Calculated properties

We ran hybrid DFT (HSE06) on the (010) surface of YSeO$_3$F (P2$_1$/m, No. 11) (t$_{film}$ = 14.0 Å) and found that its ionization potential is 7.54 eV. When the (100) surface of Na$_2$ZnSiSe$_4$ (I$\bar{4}$, No. 82) (t$_{film}$ = 10.0 Å) is calculated with hybrid DFT (HSE06), the ionization potential is 6.35 eV. We ran hybrid DFT (HSE06) on a (100) thin film of SrZnAsF (thickness ≈ 8 Å, P substituted for the outermost As) and found that its ionization potential is 3.99 eV. We ran DFT (r2SCAN) on the (11$\bar{2}$0) surface of BaSrSeTe (R3m, No. 160) (t$_{film}$ = 7.0 Å) and found that its ionization potential is 3.88 eV. We ran hybrid DFT (HSE06) on the (11-20) surface of Ca2AgAuAs2 (P-6m2) (6.6 Å film) and found that its ionization potential is 4.68 eV. We ran r²SCAN+D4 on the (010) surface of AgCd$_2$GaSe$_4$ (Cm, No. 8) (t$_{film}$ = 8.4 Å) and found that its ionization potential is 5.73 eV. When the (010) surface of σ-nickel diphosphate (t$_{film}$ = 4.9 Å) is calculated with hybrid DFT (HSE06) (remark: not the ground state), the ionization potential is 8.22 eV. We ran DFT (r2SCAN) on the (001) surface of Ca$_2$FeN$_2$ (C2/m, No. 12) (t$_{film}$ = 16.9 Å) (remark: not the ground state) and found that its ionization potential is 1.44 eV. We ran r²SCAN+D3(BJ) on a 2D sheet of Pd$_2$Se$_3$ (Cmcm, No. 63) (number of layers: 1) and found that its ionization potential is 4.92 eV. We ran DFT (LDA) on the (110) surface of BaYAgSe3 (Cmcm) (8.1 Å film) and found that its ionization potential is 4.87 eV. When a 2D sheet of SnPt$_3$S$_8$ (P2/m, No. 10) (number of layers: 1) is calculated with r²SCAN+D3(BJ), the ionization potential is 6.45 eV. When the (010) surface of Ca$_2$AlTaO$_6$ (P2$_1$/c, No. 14) (t$_{film}$ = 5.4 Å) is calculated with r²SCAN+rVV10, the ionization potential is 5.23 eV. When the (001) surface of Al2O3 (P21/c) (5.0 Å film) is calculated with DFT (r2SCAN), the ionization potential is 7.20 eV. When the (010) surface of LiCaBi (Pnma, No. 62) (t$_{film}$ = 11.7 Å) is calculated with DFT (PBEsol), the ionization potential is 3.36 eV. When the (100) surface of SnGe3 (C2) (16.7 Å film, hydrogen-capped) is calculated with HISS (remark: doubtful: this k-mesh is coarse for a metal), the ionization potential is 4.77 eV. When the (11-20) surface of Cd3S2Te (P3m1) (8.5 Å film) is calculated with DFT (r2SCAN), the ionization potential is 5.85 eV. We ran hybrid DFT (HSE06) on a (100) thin film of AgZnVO$_4$ (thickness ≈ 8 Å, Se substituted for the outermost O) and found that its ionization potential is 6.17 eV. We ran DFT (LDA) on the (101) surface of Tl$_2$SeCl$_2$Br$_4$ (I4/m, No. 87) (t$_{film}$ = 17.4 Å) and found that its ionization potential is 6.62 eV. When the (11$\bar{2}$0) surface of Sc$_2$In$_3$N$_5$ (R3m, No. 160) (t$_{film}$ = 3.5 Å) is calculated with r²SCAN+D3(BJ)-ATM+SOC, the ionization potential is 4.54 eV. When the (110) surface of RbPS$_3$ (Immm, No. 71) (t$_{film}$ = 21.4 Å) is calculated with hybrid DFT (HSE06), the ionization potential is 5.85 eV. We ran HISS on the (110) surface of Mg$_2$SSe (I$\bar{4}$2d, No. 122) (t$_{film}$ = 12.3 Å) and found that its ionization potential is 7.22 eV. When a neutral vanadium monovacancy in a sheet of MgV$_2$O$_2$F$_8$ (26-atom supercell) is calculated with DFT (r2SCAN) (remark: doubtful), the ionization potential is 9.65 eV. We ran DFT (LDA) on the (11$\bar{2}$0) surface of MgPb$_2$Sn$_2$S$_5$ (R3m, No. 160) (t$_{film}$ = 6.0 Å) and found that its ionization potential is 4.72 eV. We ran DFT (r2SCAN) on the (001) surface of tetragonal barium tungstate (t$_{film}$ = 6.3 Å) and found that its ionization potential is 7.07 eV.